First-principles data

Crystal  Case  Functional  Remark  O 1s binding energy shift in the initial-state approximation, relative to the O mean in the pristine film [eV]  O 1s binding energy shift without final-state effects, relative to the same atom in the absence of the defect [eV]
a-InGaZnO₄ obtained at a quenching rate of 270 K ps⁻¹  O atom (bonded to 2 Ga and 2 Zn; 2.48 Å from the defect) at interstitial H (charge +1; as a hydroxyl; nearest metals Ga at 2.3 Å, Zn at 2.5 Å, Zn at 2.6 Å, Ga at 2.6 Å and Zn at 2.8 Å)  r²SCAN  not checked against measurements; a learned potential made the glass; includes a lasting rearrangement of the glass; without the cell's charged background, about 0.2 eV higher per unit of positive charge; with the core hole its sign may differ  0.12  0.07